Simulation summary

vacancy-compensated Be-doped Pca2₁ Hf₀.₅Zr₀.₅O₂, Be on 9.38% of cation sites and vacancies on 4.69% of O sites, no applied stress, one SQS realization with cell contents Zr₁₅Hf₁₄Be₃O₆₁; r2SCAN+rVV10; average AIM (Bader) charge of Be: 1.76 e; average AIM (Bader) charge of Hf: 2.72 e; average AIM (Bader) charge of Zr: 2.68 e; average AIM (Bader) charge of O: -1.37 e
tetragonal (P42/nmc) HfO2 with Be on 3.12% of the cation sites and compensating vacancies on 1.56% of the O sites, clamped to the polar phase's (111) plane at +2% biaxial strain, in its own lowest orientation, one quasi-random Hf31BeO63 cell; r2SCAN+rVV10 (remark: the tetragonal cell is distorted, and is tetragonal only on average); average AIM (Bader) charge of Be: 1.76 e; average AIM (Bader) charge of Hf: 2.73 e; average AIM (Bader) charge of O: -1.37 e
polar orthorhombic (Pca21) Hf0.5Zr0.5O2 with Be on 3.12% of the cation sites and compensating vacancies on 1.56% of the O sites, (111) film at +2% biaxial strain, one quasi-random Zr16Hf15BeO63 cell; r2SCAN+rVV10; average AIM (Bader) charge of Be: 1.75 e; average AIM (Bader) charge of Hf: 2.73 e; average AIM (Bader) charge of Zr: 2.69 e; average AIM (Bader) charge of O: -1.36 e
polar orthorhombic (Pca21) ZrO2 with Be on 6.25% of the cation sites and compensating vacancies on 3.12% of the O sites, stress-free, one quasi-random Zr30Be2O62 cell; r2SCAN+rVV10; average AIM (Bader) charge of Be: 1.75 e; average AIM (Bader) charge of Zr: 2.69 e; average AIM (Bader) charge of O: -1.36 e